First-principles data

[PBE-D3(BJ)] ATO-type SiO2 at 250 K and 6 bar: excess energy over the quartz structure = 8.5 kJ/mol per T